| crystal | case | functional | remark | net Ru growth per cycle (200 °C) [atoms/nm²] | net Ru growth per cycle (300 °C) [atoms/nm²] | net Ru growth per cycle (400 °C) [atoms/nm²] |
|---|---|---|---|---|---|---|
| thermal ALD of Ru on Ru(0001) from Ru(C6H6)(chd), then chd | doses: 10 Pa for 2 s then 100 Pa for 10 s, with 5 s purges, chd: 1,3-cyclohexadiene | a mean-field microkinetic model on rev-vdW-DF2 (worse than guessing on published processes) | this model missed its lab check; the model has no sink for the precursor's carbon, so any that stays limits growth; no growth of Ru, with solid C favoured; that may be false, as this functional puts deposition too far uphill | 0.00 | 0.00 | 0.00 |